DFT results

| Crystal | Space group | Case | Theory | DOS within ~0.4 eV of E_F [states/eV per atom] |
|---|---|---|---|---|
| Ti6Ge2Si | P31m | - | HISS | 0.434 |
| Y₄Ni₂SnGe₄ | #2 | Ga-on-Ge substitution (Ga_{Ge}) (8-fold site), 1 of 12 replaced | HSE06 | 0.281 |
| A15 Nb₃Ir | - | - | PBEsol | 0.766 |
| Rh₃S₈ | #148 | - | PBEsol | 0.363 |